Computed values

NaIF6 (R-3, No. 148) by r2SCAN shifted to the HSE06 gap → direct optical absorption onset E_onset at 1 μm⁻¹ 5.48 eV, theoretical onset energy in excess of the band gap Eg 0.04 eV, direct optical absorption onset E_onset at 10 μm⁻¹ 5.49 eV, α at 589 nm (direct transitions only) 0.00 per μm, limiting efficiency of a 0.5-micrometre-thick solar cell based on the direct absorption spectrum 0.0 %
Rb2LiAlP2 (Ibam, No. 72) by r2SCAN+rVV10 → dNN(Al–P) 2.42 Å, dNN(Li–P) 2.66 Å, dNN(Rb–P) 3.39 Å
NiVO4 (Cm) by r2SCAN+U shifted to the HSE06 gap → theoretical onset energy in excess of the band gap Eg 0.00 eV, direct optical absorption onset E_onset at 10 μm⁻¹ 1.82 eV, α at 589 nm (direct transitions only) 16 per μm, limiting efficiency of a 0.5-micrometre-thick solar cell based on the direct absorption spectrum 30.5 %
Ca7CuPt2O12 (C2, No. 5) by DFT-r2SCAN → electron occupation of the 3d subshell per copper atom 9.3, centre of gravity of the occupied Cu 3d states with respect to the top of the valence band -2.51 eV, electron occupation of the 5d subshell per platinum atom 7.6, centre of gravity of the occupied Pt 5d states with respect to the top of the valence band -3.97 eV, electron occupation of the 2p subshell per oxygen atom 5.2, centre of gravity of the occupied O 2p states with respect to the top of the valence band -2.89 eV
AgNb2F12 (P-1, No. 2) by r2SCAN+rVV10 shifted to the HSE06 gap → direct optical absorption onset E_onset at 1 μm⁻¹ 3.29 eV, theoretical onset energy in excess of the band gap Eg 0.03 eV, direct optical absorption onset E_onset at 10 μm⁻¹ 4.93 eV, α at 589 nm (direct transitions only) 0.00 per μm, limiting efficiency of a 0.5-micrometre-thick solar cell based on the direct absorption spectrum 0.5 %
Sr2MgSbAs (Cmc2_1, No. 36) by r2SCAN+rVV10 shifted to the HSE06 gap → refractive index na at 589 nm 3.43, refractive index n along [010] at λ = 589 nm 3.46, refractive index at 589 nm for light polarized along c 3.51
Ba6In2N (Fm-3m, No. 225) by DFT-r2SCAN → λ_dip (reflectance) 440 nm, reflectance R(λ_dip) 21 %
Ba2Mg2SnSi (P4mm, No. 99) by DFT-r2SCAN → avg. Bader charge (Ba) 1.16 e, avg. Bader charge (Mg) 1.45 e, avg. Bader charge (Sn) -2.57 e, avg. Bader charge (Si) -2.64 e
Nb6Mo5Pt (Immm, No. 71) by DFT-r2SCAN → volume 16.6 Å^3/atom
CdAsP (I212121) by DFT-r2SCAN → energy spacing of the two uppermost valence bands 0.53 eV
Cu6Se2S (C2/m, No. 12) by DFT-r2SCAN → Cu 3d PDOS at EF (states/eV/Cu atom) 0.047, Se 4p PDOS at EF (states/eV/Se atom) 0.18, S 3p PDOS at EF (states/eV/S atom) 0.028
VP2O7 (P-1, No. 2) by r2SCAN+U → bulk modulus B0 44 GPa
Cr2AmF12 (P-1, No. 2) by r2SCAN+U+rVV10 shifted to the HSE06 gap → direct optical absorption onset E_onset at 10 μm⁻¹ 1.92 eV, α at 589 nm (direct transitions only) 24 per μm, limiting efficiency of a 0.5-micrometre-thick solar cell based on the direct absorption spectrum 23.5 %
Pb2CoNpO8 (Cmmm, No. 65) by r2SCAN+U → avg. Bader charge (Pb) 2.18 e, avg. Bader charge (Co) 1.48 e, avg. Bader charge (Np) 2.87 e, avg. Bader charge (O) -1.09 e
Na2CaP2S6·8H2O (C2/c, No. 15) by r2SCAN+rVV10 → main component Vzz of the EFG tensor at Ca -1.39 ×10²¹ V/m², Ca quadrupolar asymmetry parameter ηQ 0.99, Ca quadrupolar coupling magnitude 1.37 MHz, highest-frequency Ca NQR line 0.264 MHz, main component Vzz of the EFG tensor at P 0.91 ×10²¹ V/m², P quadrupolar asymmetry parameter ηQ 0.95
AgAlP2S6 (C2, No. 5) by r2SCAN with spin–orbit coupling → energy separation of the spin-split valence bands 0.00 meV, conduction-band spin splitting 0.00 meV